Within r2SCAN, the hcp Ru(0001) / 2 atomic planes of rock-salt TiN(001) / hcp Ru(0001) junction (listed from the bottom up, matched at 16:11:16 surface cells, strained by up to 2.1%, each crystal's close-packed rows turned from the last one's by 4° then 4°) (remark: an idealized interface) is found to have a d between underlying ruthenium and TiN of 2.28 angstrom, a minimum Ru-N distance at the interface between the lower Ru and the TiN of 2.21 angstrom and a minimum Ru-Ti distance at the interface between the lower Ru and the TiN of 2.41 angstrom.
Ti_Au at the (111) intrinsic stacking fault in Au in Fm-3m was studied in r2SCAN, where its Bader charge of Ti at the site nearest the fault plane equals 1.60 e, its shortest interatomic distance from Ti at the site adjacent to the fault plane (closest site) equals 2.868 angstrom, its Q_Bader(Ti), far from the fault equals 1.60 e, its distance between Ti and its closest neighboring atom, far from the fault equals 2.87 angstrom and its relaxation volume Ω_rel in the bulk-like region distant from the fault equals -1.5 Å³.
a single Ru adatom on the Ru_0.75Cr_0.25 surface alloy on Ru(0001) (alloyed in the top layer only) was studied in PBEsol (remark: the same calculation in r2SCAN+rVV10 missed its lab check on metal adatoms; functionals disagree on its spin; the added element's arrangement is assumed), where its adsorption energy referenced to the isolated gas-phase atom (negative if bound) equals -6.745 eV.
Within TASK on r2SCAN geometries, GaAs (F-43m) at a substitutional Cd doping level of 3.4×10²⁰ cm⁻³ (Ga-site dopant fraction x = 1.56%) (neutral dopants in a periodic supercell, undoped r2SCAN lattice parameters, without SOC) (remark: not checked against measurements) is found to have a root-mean-square matrix element for hole scattering by dopants, multiplied by the cell volume, at wavevector transfer 0.48 Å⁻¹ and 0.20 eV from the band edge of 61 eV Å³.
hydrogen interstitial defect in a-In-Zn-O, In/Zn = 5/1 (site average, EF at the conduction-band edge, referenced to ½H2) was studied in HISS (remark: a learned potential made the glass; not checked against measurements; some of its traps are shallow in r2SCAN, and may ionise in a larger cell), where its charged-state formation energy (q = -1) equals 0.77 eV.
Within rev-vdW-DF2, N(CH3)2* on W(110) is found to have a Bader net charge Q_ads of -0.52 e, an adsorbate-induced work function change, one adsorbate per 1.14 nm² of -0.65 eV and an ω_max of the adsorbate (harmonic) of 2959 cm⁻¹.
The band of the Si-P stretch of PH2 bonded to Si (mixed with the skeletal bend at Si bonded to C, P and two Si; skeletal bend at CH bonded to three Si; one mode per cell) at the reacting site after the step PH3(g) → PH2* + H* (at the two atoms of one dimer (bare Si and bare C)) on clean Si(001)-2×1 (2.4 nm² cell) was studied in rev-vdW-DF2 (remark: not checked against measurements; the product may have lower forms; less sure, as it couples to atoms that were held), where its absolute IR intensity A per cell (E-field perpendicular to the surface) equals 4.4 km/mol.
TiCl4/fluorinated rutile-GeO2(110) (F_t 5.6 nm⁻², F_br 5.6 nm⁻²) (molecular adsorption, coverage 0.93 nm⁻²) was studied in r2SCAN+rVV10, where its surface deformation energy equals 0.00 eV, its energy cost of distorting the adsorbate from its free geometry to its adsorbed geometry equals 0.02 eV, its ΔE_int of the deformed adsorbate and slab equals -0.42 eV, its non-local van der Waals contribution to the adsorption energy equals -0.30 eV, its change in zero-point vibrational energy on adsorption equals 0.01 eV and its ω_max of the adsorbate (harmonic) equals 500 cm⁻¹.
Within optB88-vdW//r2SCAN+rVV10, the reaction O-H* + HfCp(NMe2)3 → O-Hf(C5H5)(NMe2)2* + HNMe2 (HfCp(NMe2)3 = (cyclopentadienyl)tris(dimethylamido)hafnium) at a full inhibitor layer of iodoethane (bound by EtI → C2H5* + I*; 1.7 per nm²) on amorphous HfO2 surface bearing 6.7 OH groups per nm² (lateral cell area: 1.19 nm²) (remark: not checked against measurements; one patch of a glass that a learned potential made) is found to have an energy of the separated products relative to the separated reactants of -1.13 eV.
Within PBE0-D3(BJ)//ωB97X-D3(BJ), the product complex for the gas-phase silylation reaction SiH3N(CH3)2 + SiH2Cl2 → SiH3SiHCl2 + HN(CH3)2 (singlet state) (remark: not checked against measurements) is found to have a 298 K enthalpy referenced to the isolated reactants of 4.6 kJ mol⁻¹.
The reaction [CO2]H* + RuO4 → [CO2]ORuO2(OH)* at a full inhibitor layer of HCOOH (bound by HCOOH + OH* → CHO2* + H2O; 4.1 per nm²), less one molecule per cell, on amorphous SiO2 surface bearing 4.1 OH groups per nm² (A = 1.45 nm², P = 10 Pa) was studied in transition-state theory on rev-vdW-DF2//r2SCAN+rVV10 (remark: not checked against measurements; one patch of a glass that a learned potential made; the reference layer relaxed to a lower form; the slab has a lower form; with estimated vibrations), where its activation energy for reaction out of the adsorbed state from the Arrhenius equation at 250 °C equals 0.66 eV, its log10 of the rate constant from the adsorbed state in s⁻¹ at 250 °C equals 5.5, its log10 of the reverse rate constant in s⁻¹ at 250 °C equals -2.2 and its log10 of the reactive sticking coefficient at 250 °C equals -6.3.
Within rev-vdW-DF2 with HSE06 band edges, Mo on Ga's site in wurtzite GaN in P63mc (with the pure elements as reservoirs) (remark: not checked against measurements) is found to have a ΔHf (EF = E_VBM + Eg/2) of 2.18 eV and a most stable charge state with the Fermi level at midgap of 1 e.
the reactant-side complex in the vapor-phase MoOCl4 + Si(OH)(OSiH3)3 reaction producing Mo(OSi(OSiH3)3)(OH)Cl4 (singlet; second reactant: a molecular model of a lone silanol; surface modeled: silica) was studied in PW6B95-D3(BJ)//ωB97X-D3(BJ) (remark: not checked against measurements), where its 298 K enthalpy referenced to the isolated reactants equals -74.2 kJ mol⁻¹.
Within scalar-relativistic Hartree-Fock, an isolated pair of neutral Ti and Ru atoms (lowest electronic state found, relative to the separate atoms) (remark: not checked against measurements) is found to have an interatomic potential at 0.6 Å of 937.8 eV, an interatomic potential at 0.7 Å of 531.9 eV, an interatomic potential at 0.8 Å of 299.6 eV, an interatomic potential at 0.9 Å of 173.7 eV, an interatomic potential at 1 Å of 103.3 eV and an interatomic potential at 1.1 Å of 62.21 eV.
Within PBEsol + Boltzmann transport with a constant mean free path, h-RuScSi (r2SCAN-relaxed structure) (remark: not checked against measurements) is found to have a relative resistivity change in a transverse magnetic field (orbital effect, averaged over three axes, B times mean free path of 100 T nm) of 1.5 %, a relative resistivity change in a transverse magnetic field (orbital effect, averaged over three axes, B times mean free path of 1000 T nm) of 47 %, a relative resistivity change from orbital motion in a longitudinal magnetic field, averaged over three axes at Bℓ = 100 T nm of 0.80 % and a relative resistivity change from orbital motion in a longitudinal magnetic field, averaged over three axes at Bℓ = 1000 T nm of 23 %.
Within rev-vdW-DF2, CC(O)CHCO* on Rh(211) (remark: this method missed its lab check) is found to have an E_form (ref. CH4(g), H2O(g), H2(g)) of 4.82 eV.
Within r2SCAN+rVV10, the reaction P=O + NH3 → P(NH2)-OH of one molecule with one P=O bond in borophosphosilicate glass with a 3:2:14 molar ratio of boron to phosphorus to silicon (model composition Si28B6P4O75) (at one 1.45 Å bond picked for a low transition state, with the attacked P bonded to O at 1.45, O at 1.56, O at 1.57 and O at 1.58 Å, and the double bond's O to P at 1.45 Å, the 2nd of 2 such, at the transition state) (remark: the glass is a bond-switching model) is found to have a q_Bader(attacked P) of 3.70 e, a Bader atomic charge of O in the double bond of -1.40 e, a Bader charge of the molecule-derived N of -1.41 e and a QTAIM charge of the transferred H atom of 0.57 e.
Within HSE06 on r2SCAN geometries, an O atom (bonded to 1 In, 1 Ga and 1 Zn; 3.08 Å from the defect) at interstitial H (charge +1; as a hydroxyl; nearest metals Ga at 2.4 Å, In at 2.6 Å, In at 2.6 Å, Zn at 2.7 Å and Zn at 2.9 Å) in amorphous InGaZnO_x (In/Ga/Zn molar ratio 1/3/6) (remark: such values missed their lab check; a learned potential made the glass) is found to have an electric quadrupole coupling constant C_Q of the O-17 nucleus of 5.31 MHz.
Within r2SCAN with HSE06 band edges, interstitial N (N_i) in normal spinel Al2MgO4 (remark: a lower state may be missing; a further charge may be stable) is found to have a highest stable charge q of 3 e and a lower limit of the stable charge states of -3 e.
An O atom (neighbours Ga at 1.86 Å (which has 4 O), Ga at 1.99 Å (5 O), In at 2.23 Å (5 O), In at 2.28 Å (5 O); 2.23 Å from the defect) at an O vacancy holding one H (charge -1; as H on metal; the missing O was bonded to 3 In; nearest metals In at 1.6 Å, In at 2.1 Å, In at 2.2 Å, Ga at 2.9 Å and Ga at 3.5 Å) in InGaZnO4 quenched into the amorphous state at 3 K ps⁻¹ was studied in LAK on r2SCAN geometries (remark: such values missed their lab check; a learned potential made the glass; metals trap two of the electrons, and in HSE06 such forms are almost never as stable as charge +1), where its electric quadrupole coupling constant C_Q of the O-17 nucleus equals -2.97 MHz and its EFG tensor asymmetry equals 0.66.
An ordered monolayer of the amine C4H11N (R-NH2 → RNH2*, R = butyl) on clean Cu(111) was studied in BEEF-vdW on rev-vdW-DF2 geometries (remark: this kind of calculation missed its lab check; at one density or more, not every molecule is bonded to the surface), where its surface density that minimises the energy per adsorbed molecule (3.64, 4.55 and 5.21 compared) equals 5.21 molecules/nm².
wurtzite Al0.75Sc0.25N with Ga on 8.33% of the cation sites ((0001) film at 0% biaxial strain, one quasi-random Al32Sc12Ga4N48 cell, single domain) was studied in r2SCAN (remark: not checked against measurements), where its stiffness tensor element c11 equals 327 GPa, its stiffness tensor element c12 equals 145 GPa, its stiffness tensor element c13 equals 125 GPa, its stiffness tensor element c33 equals 257 GPa and its stiffness tensor element c44 equals 103 GPa.
Within r2SCAN, polar orthorhombic (Pca21) Hf0.5Zr0.5O2 with Al on 12.5% of the cation sites, Si on 6.25% of the cation sites and compensating vacancies on 3.12% of the O sites (stress-free, one quasi-random Hf13Zr13Al4Si2O62 cell, single domain, axis 1 the long one and 3 along the polarization as counted from fluorite) (remark: not checked against measurements; the polar phase is strongly distorted) is found to have a stiffness tensor element c11 of 229 GPa, a stiffness tensor element c22 of 323 GPa, a stiffness tensor element c33 of 344 GPa, a stiffness tensor element c23 of 123 GPa, a stiffness tensor element c13 of 76 GPa and a stiffness tensor element c12 of 94 GPa.
Within r2SCAN-D4/SMD//B3LYP-D4 with no outer waters, the aqueous conversion of [Mn(NO3)(OH)(H2O)4] (octahedral, sextet, ligand bound by 1 O) to [Mn(NO3)(OH)(H2O)3] (octahedral, sextet, ligand bound by 2 O) (balanced by liquid water; ligand, in any protonation state: nitrate) (remark: not checked against measurements) is found to have a ΔG⦵ at 25 °C of -2.8 kJ mol⁻¹.
The reaction Si-H* + HfCl4 → Si-HfCl3* + HCl (ligand exchange on a hydrogen-ended surface) on 4H-SiC(0001), with one H on each top Si atom (0.98 nm² slab cell) was studied in transition-state theory on r2SCAN+rVV10 (remark: not checked against measurements; on the hexagonally stacked one of this polytype's two terraces), where its log₁₀ of the first-order rate constant for reaction from the adsorbed state, in s⁻¹, at 300 °C equals -12.1 and its log₁₀ of the first-order rate constant for reaction from the adsorbed state, in s⁻¹, at 400 °C equals -8.4.
an isolated system of one neutral osmium atom and one neutral lead atom (lowest electronic state found, relative to the separated-atom limit) was studied in scalar-relativistic CCSD(T) (remark: not checked against measurements), where its interatomic potential at 0.45 Å equals 8150.5 eV, its interatomic potential at 1 Å equals 365.7 eV and its interatomic potential at 1.1 Å equals 234.7 eV.
rutile TiO2 with 6 Ti replaced by Hf in a supercell of 8 formula units (single SQS, zero stress, space group Cm, ideal rutile axes with a ≤ b) was studied in LDA (remark: the same calculation in r2SCAN+rVV10 missed its lab check; the cell is polar, so this may be a frozen ferroelectric's response; undoped rutile TiO2 comes out much too soft), where its wavenumber of the soft transverse optical phonon polarised along a equals 166 cm⁻¹, its frequency of the soft mode polarized along b equals 166 cm⁻¹, its polar soft-mode frequency ωSM along c equals 260 cm⁻¹, its relative contribution of the soft mode to the lattice dielectric constant along a equals 0.10, its fractional soft-mode contribution to ε_ion along b equals 0.10 and its fractional soft-mode contribution to ε_ion along c equals 0.14.
An In atom (bonded to 5 O; 3.80 Å from the defect) at interstitial H (charge -1; as H on metal; nearest metals Zn at 1.7 Å, In at 2.0 Å, Zn at 2.5 Å, Ga at 3.1 Å and Zn at 3.1 Å) in amorphous InGaZnO_x (In/Ga/Zn molar ratio 1/1/2) was studied in r2SCAN (remark: not checked against measurements; a learned potential made the glass; usually not the lowest form at this charge; without the cell's charged background, about 0.2 eV higher per unit of positive charge; with the core hole its sign may differ), where its initial-state contribution to the In 1s binding energy shift from the average over In atoms in the defect-free film equals 0.30 eV and its In 1s binding energy shift in the initial-state approximation, relative to the same atom without the defect equals 0.04 eV.
Within rev-vdW-DF2 on r2SCAN+rVV10 geometries, one CO2 molecule in hydrogenated a-Si containing 10 atomic percent hydrogen (represented by H12Si108) (remark: not checked against measurements; a learned potential made the glass; for the intact gas, which may also react with the glass; may be too low, as a cell with no path isn't counted) is found to have a barrier to permeation (highest point of the easiest path through the glass, relative to the free gas, median from one cell) of 1.45 eV and a barrier to diffusion (highest point of the easiest path through the glass, relative to the lowest site, median from one cell) of 1.27 eV.
Within r2SCAN, a freestanding 0.41-nm-thick (010)-oriented thin film of TiSi2 in Fddd (thickness of 6 atomic layers, both outermost layers Si, each 0.72 Å from the subsurface Ti layer as cut, lattice parameters ordered a < b < c) (remark: not checked against measurements; partly reconstructed from the ideal cut) is found to have an excess energy with respect to bulk at 0 K of 0.727 eV/atom and a (E − E_bulk)/A at 0 K (A the nominal surface area) of 1.71 J m-2.
Within PBEsol + Boltzmann transport with a constant relaxation time, CdI2-type PdTe2 (r2SCAN-relaxed structure) (remark: the same calculation in r2SCAN missed its lab check on Hall coefficients for a constant mean free path; without dispersion, so weakly bound layers or chains may lie too far apart) is found to have an ordinary low-field Hall coefficient RH for B ∥ a at 295 K (negative for electrons) of -2.43 ×10⁻¹⁰ m³/C, a normal Hall coefficient at 295 K in a weak magnetic field parallel to c (negative for n-type conduction) of -2.98 ×10⁻¹⁰ m³/C and a directional mean of the ordinary Hall coefficient for ωcτ ≪ 1 at 295 K (RH < 0 for electrons) of -2.61 ×10⁻¹⁰ m³/C.
Within r2SCAN, In at the Cu(111)/Ru(0001) coincidence interface (lowest-energy site, 1 solute atom per 0.72 nm², 13:12 coincidence of surface unit cells, 16.1° in-plane rotation, Ru strained by -2.7% and -2.7%) (remark: an idealized interface, with no sites tried inside the Ru) is found to have a shortest In–Cu interatomic distance involving the solute of 2.51 angstrom, a shortest In–Ru interatomic distance involving the solute of 2.67 angstrom, a net Bader charge of the In solute of 0.45 e and a Voronoi atomic volume of segregated In of 13.3 Å³.